Formula & Symmetry & System & Method & Remark & Result \\
\hline
SiCl$_4$* → SiCl$_3$* + Cl* step on a NiSi(111) slab with Ni/Si termination and 1.9 acac per nm² already adsorbed & - & 1.54 nm² cell, acac: acetylacetonate & harmonic transition-state theory on r2SCAN+rVV10//rev-vdW-DF2 & the same calculation in rev-vdW-DF2 missed its lab check on clean surfaces' barriers; the barrier may be too low, as DFT didn't follow the whole path; may be too fast, as any rise to the separated fragments isn't counted & 200 °C forward rate constant, log10(k/s⁻¹) 3.6; 300 °C forward rate constant, log10(k/s⁻¹) 5.4; 400 °C forward rate constant, log10(k/s⁻¹) 6.6; log₁₀ of the reaction probability per gas-surface collision at 300 °C, without blocking by the layer -6.1 \\
adsorbed CH$_3$NC(CH$_2$)NCH$_3$ on θ-CuAl$_2$(101) with mixed Al/Cu termination & - & - & rev-vdW-DF2 & - & shortest C–Al bond length between adsorbate and surface 2.50 Å; shortest N–Al bond length between adsorbate and surface 1.96 Å; shortest N–Cu bond length between adsorbate and surface 2.09 Å; d(C–C) in the adsorbate 1.35 Å; longest intra-adsorbate C-N bond length 1.47 Å \\
trigonal tellurium & No. 152 & Fe$_\text{i}$ & r2SCAN+rVV10 with HSE06 band edges & a lower state may be missing; a further charge may be stable; this method missed its lab check & q$_{min}$ (lowest stable charge state) 0.00 e \\
trimolybdenum silicide & No. 223 & Cr$_3$Si-type, (011)[100] shear, other stress components relaxed & r²SCAN & - & strain energy at 1.4% shear strain 1.1 meV atom⁻¹; strain energy at 3.5% shear strain 6.6 meV atom⁻¹; strain energy at 7% shear strain 26.4 meV atom⁻¹; strain energy at 10.5% shear strain 59.1 meV atom⁻¹; strain energy at 14% shear strain 103.6 meV atom⁻¹; strain energy at 17.5% shear strain 158.6 meV atom⁻¹ \\
isolated slab with 8 metal-atom layers built from bulk P21/c ZrO$_2$ in the (101) orientation & - & adsorbate density 2 H$_2$O/42 Å² on each face & r2SCAN on r2SCAN+rVV10 geometries & not checked against measurements; sensitive to the arrangement of H & absolute electrostatic potential energy difference between the vacuum regions on either side of the slab 0.00 eV \\
(100) LiF & - & ligand transfer F* + Htfac → tfac* + HF (tfac = trifluoroacetylacetonate), which hands tfac to a top Li atom (originally bonded to 5 F), 1.18 nm² supercell & r2SCAN+rVV10 & not checked against measurements; includes a rearrangement after desorption; the ligand ends on another atom & desorption energy of the gaseous reaction product -0.16 eV \\
In-Ga-O in the amorphous phase (In:Ga at. ratio 1:2) & - & O atom (neighbours Ga at 1.82 Å (which has 4 O), In at 2.21 Å (7 O), In at 2.22 Å (5 O); 2.97 Å from the defect) at an O vacancy (charge 0; the missing O was bonded to 1 In and 2 Ga; nearest metals In at 1.7 Å, Ga at 1.8 Å, Ga at 2.8 Å, Ga at 3.1 Å and In at 3.3 Å) & HSE06 on r2SCAN geometries & such values missed their lab check; a learned potential made the glass; includes a lasting rearrangement of the glass & ¹⁷O QCC (C_Q) 2.87 MHz; quadrupolar asymmetry parameter η$_Q$ 0.42 \\
a shorted capacitor of wurtzite Al0.67Sc0.33N (0001) between Ti-ended TiN(111) electrodes & - & 8 cation planes thick, ordered alloy with zigzag chains of the rarer cation, rock-salt TiN strained to fit the film, single domain, with Mg in place of all the outermost cations at its top interface & LDA on r2SCAN+rVV10 geometries & not checked against measurements; the electrode is strained by up to 5.6%; an interface reacted & change in mean electron barrier of both interfaces on polarization reversal (P$_{up}$ − P$_{down}$) -0.75 eV; energy of the up-polarized state relative to the down-polarized state 0.02 J m-2 \\
non-crystalline In–Ga–Zn oxide with [In]:[Ga]:[Zn] = 10:1:1 & - & O atom (bonded to 4 In; 2.88 Å from the defect) at an O vacancy (charge +2; the missing O was bonded to 2 In and 2 Zn; nearest metals Zn at 2.2 Å, In at 2.3 Å, In at 2.5 Å, Zn at 2.5 Å and In at 3.4 Å) & r²SCAN & such values missed their lab check; a learned potential made the glass & ¹⁷O QCC (C_Q) 2.22 MHz; quadrupolar asymmetry parameter η$_Q$ 0.40 \\
InGaZnO$_4$ (amorphous) & - & interstitial H (charge -1; with two electrons trapped on metals) & r²SCAN & not checked against measurements; a learned potential made the glass; without the cell's charged background, about 0.2 eV higher per unit of positive charge; with the core hole its sign may differ; some sites may ionize in a larger cell; some sites aren't minima in HSE06; most sites include a lasting rearrangement of the glass; most sites are probably less stable than at charge +1 & defect-induced change in the average initial-state 1s binding energy of the same non-hydroxyl oxygen atoms within 4 Å of the defect (mean across 64 sites) -0.05 eV; lowest of 64 per-site averages of the initial-state O 1s XPS binding energy shift for non-hydroxyl oxygen within 4 Å of the defect, with respect to the same atoms in its absence -0.40 eV; initial-state O 1s core-level shift (CLS) in binding energy, averaged over non-OH O within a 4 Å radius of the defect versus the same atoms in the pristine host, highest among 64 defect sites 0.31 eV \\
vacancy-compensated Lu-doped HfO$_2$ (monoclinic, P21/c) with 6.25% Lu on cation sites and 1.56% vacancies on O sites & - & in-plane lattice fixed to the polar phase's (001) plane at -2% biaxial strain, most stable orientation of this phase, one Hf$_{30}$Lu$_2$O$_{63}$ special quasirandom structure & HSE06 on r2SCAN+rVV10 geometries & not checked against measurements & computed E$_g$ (counting any defect levels) 5.18 eV \\
zinc-blende gallium(III) arsenide & - & W$_\text{i}$, charge +2, spin 1, about C3v symmetry, nucleus: Ga with 4 As at 2.38 to 2.53 Å and 1 W at 2.69 Å, 2.69 Å from the atom with the most spin, mean of 3 alike & DD-PBE0 on HSE06 geometries & the isotropic part lacks core polarization & gallium-69 contact hyperfine constant -42.9 MHz; b(⁶⁹Ga) (axial hf term, A∥ = a + 2b) -1.38 MHz \\
amorphous phase of SnO$_2$ & - & reaction Sn-O + NH3 → Sn-NH2 + H-O of one molecule with one Sn-O bond, for one 2.04 Å Sn–O bond selected for low product energy, attacked Sn coordinated by 6 O, leaving O by 2 Sn, Sn–O–Sn angle 141° & rev-vdW-DF2 on r2SCAN+rVV10 geometries & the same calculation in r2SCAN+rVV10 missed its lab check on reaction energies; a learned potential made the glass; other bonds change too; the search is unsure in glasses with a metal & reaction energy relative to the gas-phase molecule and the pristine glass (negative = exothermic) -0.62 eV \\
SrTiO$_3$(001) (tetragonal, SrO-terminated), starting from the bare surface, with 2.5 O per square nanometre exchanged for 2 F apiece & - & removal of one surface atom as SrF2(g), 1.21 nm² supercell & r2SCAN+rVV10 & not checked against measurements; an upper bound & removal energy of the most easily removed site found, with surface species providing any ligands 4.15 eV \\
gaseous SiFBrI2 & - & name: bromofluorodiiodosilane & binary-encounter-Bethe (BEB) theory on G0W0 levels//ωB97X-D3(BJ) & not checked against measurements & electron-impact total ionization cross section (TICS) at 12 eV 1.21 Å²; electron-impact total ionization cross section (TICS) at 15 eV 4.27 Å²; electron-impact total ionization cross section (TICS) at 20 eV 8.73 Å²; electron-impact total ionization cross section (TICS) at 30 eV 14.3 Å²; electron-impact total ionization cross section (TICS) at 50 eV 17.8 Å²; electron-impact total ionization cross section (TICS) at 70 eV 18.0 Å² \\
pristine Mo(110) & - & band of the C-H stretch of CH3 bonded to N (the higher in wavenumber of 2 such; 2 modes per cell) at the reacting site before the step NMe2* + H* → HNMe2 (earlier: HNMe2 dissociates at a bond to H), 1.1 nm² surface cell & PBEsol & - & average interatomic distance in the bonds that stretch 1.110 Å \\